## magnesium cadmium oxide Mg2CdO3 (space group P-3m1)
HSE06 results
calculated VBM–CBM gap: 3.66 eV

## NaLiCaMgP2 (space group P3m1)
r2SCAN results
calculated VBM–CBM gap: 1.49 eV

## silver indium aluminum oxide Ag2InAlO4 (space group P-3m1)
HSE06 results
calculated VBM–CBM gap: 2.05 eV

## RaHfSe3 (space group P63/mmc)
HSE06 results
calculated VBM–CBM gap: 0.37 eV

## K2CdSnTe2Se2 (space group Fmm2)
HSE06 results
calculated VBM–CBM gap: 2.08 eV

## NaSbO2 (sodium antimonite) (space group Pca21)
HSE06 results
calculated VBM–CBM gap: 4.02 eV

## intermetallic ZrNb8 (space group I4/mmm)
r2SCAN results
calculated VBM–CBM gap: 0.00 eV

## Cs4Te3SeS2 (space group P1)
an optimally tuned hybrid with spin-orbit coupling results
calculated VBM–CBM gap: 2.14 eV